Calculated properties

crystal	symmetry	system	theory	second-best-axis μn at 300 K computed with AMSET [cm²/Vs]	polar optical phonon (POP) fraction of intrinsic electron scattering at 300 K [%]	intrinsic electron–polar-phonon scattering rate at 300 K [per ps]	AMSET-calculated mobility at 300 K for an electron concentration of 10¹⁹ cm⁻³ [cm²/Vs]	n-type electrical conductivity from AMSET at a carrier density of 10¹⁹ cm⁻³ and T = 300 K [S/cm]	maximum n-type power factor along the best axis at 300 K (AMSET) [μW/(cm K²)]
ZnInGaO4	C2/m	temperature: 300, carriers: electrons, doping: 19	DFT-r2SCAN	272	98	26.5	178	286	3.6
orthorhombic BiSbSe₃	Pnma, no. 62	temperature: 300, carriers: electrons, doping: 19	DFT-r2SCAN	31	98	103.6	53	84	14.9
ordered CuMg₁₄In₀.₅Al₀.₅O₁₆	Cmmm, no. 65	temperature: 300, carriers: electrons, doping: 19	DFT-r2SCAN	146	95	27.7	105	167	3.9